First-principles data

When C14H8F6N2 in P21/c is calculated with DFT-HSE06, the computed band gap is 3.1 eV.
We ran DFT-r2SCAN on intermetallic MgTiPd2 in Fm-3m, no. 225 and found that its computed band gap is 0.0 eV.
When intermetallic TaRu2Zn in P4/mmm, no. 123 is calculated with DFT-r2SCAN, the computed band gap is 0.0 eV.
When intermetallic RhPd6Ag in P4/mmm, no. 123 is calculated with DFT-HSE06, the computed band gap is 0.0 eV.
We ran DFT-HSE06 on C9H16B10O in P-1, no. 2 and found that its computed band gap is 4.8 eV.
When cesium sodium rhodium fluoride (Cs2NaRh3F12) in R-3m, no. 166 is calculated with DFT-HSE06, the computed band gap is 3.4 eV.
When intermetallic Nb2CrRu in Fm-3m, no. 225 is calculated with DFT-r2SCAN, the computed band gap is 0.0 eV.
We ran DFT-HSE06 on Nb3ICl7 in P3m1, no. 156 and found that its computed band gap is 1.1 eV.
We ran DFT-HSE06 on sodium neodymium actinium selenide (Na3NdAc2Se6) in C2/m, no. 12 (remark: 4f levels left out) and found that its computed band gap is 2.9 eV.
We ran DFT-HSE06 on silver palladium titanium fluoride (AgPdTi2F11) in C2/m, no. 12 and found that its computed band gap is 2.9 eV.
We ran DFT-HSE06 on SnSbF5 in Cc, no. 9 and found that its computed band gap is 4.7 eV.
When PbBeGeO4 in Cm is calculated with DFT-HSE06, the computed band gap is 5.2 eV.